Simulation summary

According to r2SCAN-L, rhodium-site zinc (12-fold site) in Rh2Al5 in No. 194 (1 in every 8 substituted) (remark: doubtful: it includes the strain energy of another functional's geometry) has a ΔE_sub of 3.37 eV.

According to HSE06 hybrid DFT, bromine-site sulfur in EuBrI in No. 62 (1 in every 8 substituted) (remark: doubtful: it includes the strain energy of another functional's geometry) has a ΔE_sub of 2.16 eV.

At the PET-OMat-S (machine-learned potential) level, scandium-site titanium in Sc4Ru3In in No. 123 (1 in every 16 substituted) shows a ΔE_sub of 0.04 eV.

According to GGA-PBEsol, hafnium-site sodium in zircon-type HfSiO4 (1 in every 6 substituted) has a ΔE_sub of 13.33 eV.

At the r2SCAN meta-GGA level, chromium-site tungsten in hashemite (BaCrO4) (1 in every 8 substituted) (remark: doubtful: two programs disagree under PBEsol) shows a ΔE_sub of -1.35 eV.

According to vdW-DF-cx, selenium-site oxygen in Cu2ZnSnSe4 in No. 121 (1 in every 16 substituted) (remark: doubtful: it includes the strain energy of another functional's geometry) has a ΔE_sub of -0.80 eV.

According to GGA-PBEsol, nitrogen-site sulfur (site 1 of 3) in Ti4CrC2N3 in No. 160 (1 in every 12 substituted) has a ΔE_sub of 2.01 eV.

According to PET-MAD-S 1.6 (machine-learned potential), Ba substituting for Rb (site 2 of 2) in Rb2Po3 in Cc (1 in 12) has a ΔE_sub of -1.75 eV.